Computed values

* O vacancy with added 2 H near the interface of HfO2/SiO2 on Si(001) (model 2), distance from interface 1 0.0 Å, within Si, upper (001) face adjoining SiO₂: HSE06 (remark: one site in one model) net magnetic moment (spin only) in charge state 0 0.00 μ_B
* hydrogen interstitial (H_i) in amorphous Sn-Zn oxide with Sn:Zn = 1:1, Zn–H–Zn bridge in charge state -1, bonds of 1.62 and 1.77 Å, min. H···O separation 2.43 Å: r2SCAN (remark: a learned potential made the glass; this method's wavenumbers just missed their lab check) highest harmonic wavenumber of H 1568 cm⁻¹, net Bader charge of H -0.43 e
* ferroelectric o-phase (Pca21) Hf₀.₅Zr₀.₅O₂ (001) layer between two grounded Ti-terminated TiN (111) contacts, 8 cation planes thick, ordered alloy, rock-salt TiN strained to fit the film, abrupt single-domain model, polarization counted from cubic fluorite, with Ta in place of all the outermost cations and 1/2 O added for each outermost cation at its top interface, at the top electrode: RPBE on r2SCAN+rVV10 geometries (remark: the same calculation in r2SCAN+rVV10 missed its lab check; includes any change in the interface's bonding) electron barrier change ΔΦn upon polarization switching (away from the electrode minus toward it) 0.15 eV
* AlAs (F-43m), in tension along [221], other stresses relaxed: r2SCAN transverse strain ε⊥ orthogonal to [11̄0] and the load under an applied tensile strain of 1% -0.4 %, transverse strain ε⊥ orthogonal to [11̄0] and the load under an applied tensile strain of 2.5% -0.9 %, transverse strain ε⊥ orthogonal to [11̄0] and the load under an applied tensile strain of 5% -1.8 %, transverse strain ε⊥ orthogonal to [11̄0] and the load under an applied tensile strain of 7.5% -2.7 %, transverse strain ε⊥ orthogonal to [11̄0] and the load under an applied tensile strain of 10% -3.7 %, transverse strain ε⊥ orthogonal to [11̄0] and the load under an applied tensile strain of 12.5% -4.6 %
* α-cristobalite SiO₂(101) surface with 4.9 single silanol groups per nm², band of the bend of OH bonded to Hf and Si (one mode per cell) at the reacting site after the step O-HfCl3* + Me2NNH2 → O-HfCl2(NHNMe2)* + HCl (earlier: HfCl4 binds at O-H and loses Cl as HCl), lateral cell size 1.6 nm²: PBEsol (remark: such values missed their lab check in r2SCAN+rVV10; the product may have lower forms) harmonic frequency ω 944 cm⁻¹
* amorphous ternary oxide containing indium and gallium in a mole ratio of 2 to 1, O atom (bonded to 1 In and 2 Ga; 2.20 Å from the defect) at interstitial H (charge +1; as a hydroxyl; nearest metals In at 2.6 Å, In at 2.6 Å, In at 2.8 Å, Ga at 2.8 Å and Ga at 3.0 Å): LAK on r2SCAN geometries (remark: such values missed their lab check; a learned potential made the glass) nuclear quadrupole coupling constant C_Q of ¹⁷O 4.84 MHz
* thermal ALD of rhodium on Rh(211) from (acetylacetonato)(1,5-cyclooctadiene)rhodium and H₂O, doses: 10 Pa for 2 s then 100 Pa for 10 s, with 5 s purges, acac: acetylacetonate, cod: 1,5-cyclooctadiene: a mean-field microkinetic model on optB88-vdW//rev-vdW-DF2 (worse than guessing on published processes) (remark: this model missed its lab check; every site acts as a step edge in the model; the precursor already loosens a ligand as it lands; the model has no sink for the precursor's carbon, so any that stays limits growth; no growth of Rh, with solid C favoured; that may be false, as this functional puts deposition too far uphill) net Rh growth per cycle at 100 °C 0.00 atoms/nm²
* [Au(SO₄)₂]³⁻(aq), linear, singlet, ligand bound by 2 sulfuryl O; ligand, in any protonation state: sulfate: B3LYP-D4/C-PCM with 12 explicit outer waters average Au–O(sulphuryl) bond distance 2.042 Å, number of solute–outer water hydrogen bonds with the solute as donor 0.00, total number of HBs accepted from the outer solvating waters 13
* H₃O⁺-assisted hydrolytic cleavage of the Ge–O linkage of Ge(OH)₃-OSiH₃ (a molecular model of SiGe oxide) in water, 6 extra explicit H2O, [etchant] = 1 M, associative pathway: ωB97M-V/SMD//B3LYP-D4 (remark: this method missed its lab check; probably too high, as the hydronium must stay beside the bond) Gibbs free energy barrier at 25 °C (largest rise from the reactants or any preceding minimum) 47.2 kJ mol⁻¹, log10 of the Eyring rate constant per bond (s⁻¹) at 25 °C and 1 M etchant 4.5, decimal logarithm of the second-order Eyring rate coefficient per bond in dm³ mol⁻¹ s⁻¹ at 25 °C and infinite dilution 4.5
* amorphous mixed oxide of indium, gallium and zinc in the atomic proportions 4:1:1, O atom (bonded to 3 In; to 4 In without the defect; 2.81 Å from the defect) at interstitial H (charge -1; as a hydroxyl; nearest metals Ga at 2.4 Å, In at 2.7 Å, In at 2.7 Å, In at 2.9 Å and In at 3.1 Å): HSE06 on r2SCAN geometries (remark: such values missed their lab check; a learned potential made the glass; metals trap two of the electrons, and in HSE06 such forms are almost never as stable as charge +1; includes a lasting rearrangement of the glass) nuclear quadrupole coupling constant C_Q of ¹⁷O -2.80 MHz
* amorphous mixed oxide of indium, gallium and zinc in the atomic proportions 1:2:1, O atom (bonded to 3 In and 1 Ga; 3.71 Å from the defect) at an O vacancy with one H 3.9 Å away (charge -1; as H on metal; the missing O was bonded to 1 In and 2 Ga; the metals nearest to the vacant site are In at 1.4 Å, Ga at 1.7 Å, Zn at 2.2 Å, Ga at 2.8 Å and Zn at 3.6 Å): HSE06 on r2SCAN geometries (remark: such values missed their lab check; a learned potential made the glass; metals trap two of the electrons, and in HSE06 such forms are almost never as stable as charge +1; the sign means little, as η is near 1) nuclear quadrupole coupling constant C_Q of ¹⁷O 2.35 MHz
* aqueous-phase attack of the HF₂⁻ ion that cleaves the Si–N bond of SiF₃-N(SiH₃)₂ (a cluster representing silicon nitride), 4 extra explicit H2O, [etchant] = 1 M, associative pathway: r2SCAN-D4/SMD//B3LYP-D4 (remark: this method missed its lab check; ωB97M-V's Si-N barriers are far below those from measured etch rates) Gibbs free energy barrier at 25 °C (largest rise from the reactants or any preceding minimum) 27.7 kJ mol⁻¹, log10 of the Eyring rate constant per bond (s⁻¹) at 25 °C and 1 M etchant 7.9